Calculations on dimethylbis(methylcyclopentadienyl)hafnium adsorbed on a full inhibitor layer of acetic acid (bound by AcOH + NH2* → C2H3O2* + NH3; 4.3 per nm²) on NH2/NH-terminated amorphous Si3N4 (4.3 NH2/nm², 4.3 NH/nm²) (1.16 nm² periodic slab model) with transition-state theory on optB88-vdW//r²SCAN+rVV10 (remark: not checked against measurements; one patch of a glass that a learned potential made; the slab has a lower form; with estimated vibrations) yield an activation energy of non-dissociative desorption at 250 °C (Arrhenius) of 1.10 eV, a log10 of the rate coefficient for molecular desorption in s⁻¹ at 150 °C of 5.3, a log10 of the rate coefficient for molecular desorption in s⁻¹ at 250 °C of 7.8 and a log10 of the rate coefficient for molecular desorption in s⁻¹ at 350 °C of 9.5.

With transition-state theory on ωB97M-V//r²SCAN+rVV10, we obtain for Mo(CO)6 adsorbed on a full inhibitor layer of 1,3-dimethylimidazol-2-ylidene (bound by IMe + H* → C5H9N2*; 0.7 per nm²) on a-SiO2 (4.1 OH/nm²) (1.45 nm² periodic slab model) (remark: not checked against measurements; one patch of a glass that a learned potential made; the slab has a lower form; with estimated vibrations) an activation energy of non-dissociative desorption at 250 °C (Arrhenius) of 0.53 eV, a log10 of the rate coefficient for molecular desorption in s⁻¹ at 150 °C of 10.1, a log10 of the rate coefficient for molecular desorption in s⁻¹ at 250 °C of 11.3 and a log10 of the rate coefficient for molecular desorption in s⁻¹ at 350 °C of 12.1.

With transition-state theory on r²SCAN+rVV10, we obtain for tetrakis(dimethylamido)hafnium adsorbed on a full inhibitor layer of acetic acid (bound by AcOH → C2H3O2* + ½ H2; 6.7 per nm²), less one molecule per cell, on clean Cu(111) surface (1.48 nm² periodic slab model) (remark: not checked against measurements; with estimated vibrations) an activation energy of non-dissociative desorption at 250 °C (Arrhenius) of 0.78 eV, a log10(A_des / s⁻¹) for molecular desorption at 250 °C of 19.1, a log10 of the rate coefficient for molecular desorption in s⁻¹ at 150 °C of 9.8, a log10 of the rate coefficient for molecular desorption in s⁻¹ at 250 °C of 11.6 and a log10 of the rate coefficient for molecular desorption in s⁻¹ at 350 °C of 12.8.

Calculations on thiophene adsorbed on a-Al2O3 (7.2 OH/nm²) (1.11 nm² periodic slab model) with transition-state theory on rev-vdW-DF2//r²SCAN+rVV10 (remark: not checked against measurements; includes a surface proton's move; one patch of a glass that a learned potential made; the slab has a lower form) yield an activation energy of non-dissociative desorption at 250 °C (Arrhenius) of 0.52 eV, a log10 of the rate coefficient for molecular desorption in s⁻¹ at 150 °C of 9.7, a log10 of the rate coefficient for molecular desorption in s⁻¹ at 250 °C of 10.9, a log10 of the rate coefficient for molecular desorption in s⁻¹ at 350 °C of 11.7 and a log10 of the rate coefficient for molecular desorption in s⁻¹ at 450 °C of 12.3.

Calculations on (2,4-dimethylpentadienyl)(ethylcyclopentadienyl)ruthenium adsorbed on a full inhibitor layer of butanal (bound by butanal → C4H7O* + ½ H2; 3.8 per nm²) on clean Ru(0001) surface (1.57 nm² periodic slab model) with transition-state theory on r²SCAN+rVV10 (remark: not checked against measurements; with estimated vibrations) yield an activation energy of non-dissociative desorption at 250 °C (Arrhenius) of 0.62 eV, a log10(A_des / s⁻¹) for molecular desorption at 250 °C of 18.9, a log10 of the rate coefficient for molecular desorption in s⁻¹ at 150 °C of 11.5 and a log10 of the rate coefficient for molecular desorption in s⁻¹ at 250 °C of 12.9.

Calculations on MoOF4 adsorbed on clean W(110) surface (1.13 nm² periodic slab model) with transition-state theory on optB88-vdW//r²SCAN+rVV10 (remark: not checked against measurements; the adsorbed molecule has a nearly broken bond) yield an activation energy of non-dissociative desorption at 250 °C (Arrhenius) of 3.52 eV, a log10 of the rate coefficient for molecular desorption in s⁻¹ at 150 °C of -24.2, a log10 of the rate coefficient for molecular desorption in s⁻¹ at 250 °C of -16.2, a log10 of the rate coefficient for molecular desorption in s⁻¹ at 350 °C of -10.7 and a log10 of the rate coefficient for molecular desorption in s⁻¹ at 450 °C of -6.9.

Calculations on TiCl4 adsorbed on a full inhibitor layer of acetylacetone (enol) (bound by Hacac → C5H7O2* + ½ H2; 3.4 per nm²) on clean TiN(100) surface (1.78 nm² periodic slab model) with transition-state theory on r²SCAN+rVV10 (remark: not checked against measurements; the adsorbed precursor is ionized, so this holds only at about one per cell; with estimated vibrations) yield an activation energy of non-dissociative desorption at 250 °C (Arrhenius) of 0.90 eV, a log10(A_des / s⁻¹) for molecular desorption at 250 °C of 16.2, a log10 of the rate coefficient for molecular desorption in s⁻¹ at 150 °C of 5.4, a log10 of the rate coefficient for molecular desorption in s⁻¹ at 250 °C of 7.5 and a log10 of the rate coefficient for molecular desorption in s⁻¹ at 350 °C of 8.9.

With transition-state theory on ωB97M-V//r²SCAN+rVV10, we obtain for H2O adsorbed on a full inhibitor layer of benzenethiol (bound by PhSH + OH* → C6H5S* + H2O; 4.2 per nm²) on a-HfO2 (6.7 OH/nm²) (1.19 nm² periodic slab model) (remark: r2SCAN+rVV10 missed its lab check on layers' densities and losses; one patch of a glass that a learned potential made) an activation energy of non-dissociative desorption at 250 °C (Arrhenius) of 1.04 eV, a log10 of the rate coefficient for molecular desorption in s⁻¹ at 150 °C of 4.2, a log10 of the rate coefficient for molecular desorption in s⁻¹ at 250 °C of 6.5, a log10 of the rate coefficient for molecular desorption in s⁻¹ at 350 °C of 8.1 and a log10 of the rate coefficient for molecular desorption in s⁻¹ at 450 °C of 9.3.

Calculations on bis(acetylacetonato)dicarbonylruthenium adsorbed on a-Ta2O5 (4.7 OH/nm²) (1.27 nm² periodic slab model) with transition-state theory on rev-vdW-DF2//r²SCAN+rVV10 (remark: not checked against measurements; crowded by its periodic images; one patch of a glass that a learned potential made; the slab has a lower form) yield an activation energy of non-dissociative desorption at 250 °C (Arrhenius) of 1.40 eV, a log10 of the rate coefficient for molecular desorption in s⁻¹ at 150 °C of 4.6, a log10 of the rate coefficient for molecular desorption in s⁻¹ at 250 °C of 7.8, a log10 of the rate coefficient for molecular desorption in s⁻¹ at 350 °C of 10.0 and a log10 of the rate coefficient for molecular desorption in s⁻¹ at 450 °C of 11.5.

With transition-state theory on r²SCAN+rVV10, we obtain for bis(ethylcyclopentadienyl)ruthenium adsorbed on a full inhibitor layer of aniline (bound by aniline → C6H6N* + ½ H2; 2.6 per nm²) on clean Mo(110) surface (1.54 nm² periodic slab model) (remark: not checked against measurements; with estimated vibrations) an activation energy of non-dissociative desorption at 250 °C (Arrhenius) of 0.70 eV, a log10(A_des / s⁻¹) for molecular desorption at 250 °C of 18.2, a log10 of the rate coefficient for molecular desorption in s⁻¹ at 150 °C of 9.9, a log10 of the rate coefficient for molecular desorption in s⁻¹ at 250 °C of 11.5 and a log10 of the rate coefficient for molecular desorption in s⁻¹ at 350 °C of 12.6.

Calculations on MoCl5 adsorbed on a full inhibitor layer of acetylacetone (enol) (bound by Hacac + OH* → C5H7O2* + H2O; 3.0 per nm²), less one molecule per cell, on hydroxylated monoclinic ZrO2(-111), with 4.5 bridging OH per nm² (1.33 nm² cell) with transition-state theory on rev-vdW-DF2//r²SCAN+rVV10 (remark: not checked against measurements; the reference layer relaxed to a lower form; with estimated vibrations) yield an activation energy of non-dissociative desorption at 400 °C (Arrhenius) of 0.52 eV, a log10 of the rate coefficient for molecular desorption in s⁻¹ at 250 °C of 11.5 and a log10 of the rate coefficient for molecular desorption in s⁻¹ at 400 °C of 12.7.

With transition-state theory on r²SCAN+rVV10, we obtain for tetraisopropoxohafnium adsorbed on AlN(0001), with NH2 on three in four of the top Al atoms and NH3 on the rest (1.00 nm² cell) (remark: not checked against measurements; crowded by its periodic images; the polar slab has an unscreened field) an activation energy of non-dissociative desorption at 250 °C (Arrhenius) of 1.31 eV, a log10(A_des / s⁻¹) for molecular desorption at 250 °C of 20.8, a log10 of the rate coefficient for molecular desorption in s⁻¹ at 150 °C of 5.2, a log10 of the rate coefficient for molecular desorption in s⁻¹ at 250 °C of 8.2, a log10 of the rate coefficient for molecular desorption in s⁻¹ at 350 °C of 10.2 and a log10 of the rate coefficient for molecular desorption in s⁻¹ at 450 °C of 11.6.

Calculations on MoCl5 adsorbed on a full inhibitor layer of butanethiol (bound by BuSH + OH* → C4H9S* + H2O; 5.6 per nm²), less one molecule per cell, on OH-covered Cu2O(100) (5.6 bridging OH per nm²), a model for native Cu oxide (1.43 nm² periodic slab model) with transition-state theory on optB88-vdW//r²SCAN+rVV10 (remark: not checked against measurements; with estimated vibrations) yield an activation energy of non-dissociative desorption at 400 °C (Arrhenius) of 1.16 eV, a log10 of the rate coefficient for molecular desorption in s⁻¹ at 250 °C of 6.9, a log10 of the rate coefficient for molecular desorption in s⁻¹ at 400 °C of 9.5 and a log10 of the rate coefficient for molecular desorption in s⁻¹ at 550 °C of 11.0.